Simulation summary

At the r2SCAN level, PdCu3Zn4 (P4/mmm) shows a DOS(E_F) of 0.27 per eV per atom.

According to r2SCAN, PtRh2 (P-3m1) has a DOS(E_F) of 1.50 per eV per atom.

At the r2SCAN level, ordered Ba0.2Ca0.8Zn (P4/mmm) shows a DOS(E_F) of 0.62 per eV per atom.

At the r2SCAN level, Ga2Zn5Y (Immm) shows a DOS(E_F) of 0.27 per eV per atom.

At the r2SCAN level, Ir2TiY (Fm-3m) shows a DOS(E_F) of 0.81 per eV per atom.

According to r2SCAN, PtCo (C2/m) has a DOS(E_F) of 0.74 per eV per atom.

At the r2SCAN level, ZnPdLa (P-62m) shows a DOS(E_F) of 0.67 per eV per atom.

At the r2SCAN level, Mg2InSn3 (Cmmm) shows a DOS(E_F) of 0.42 per eV per atom.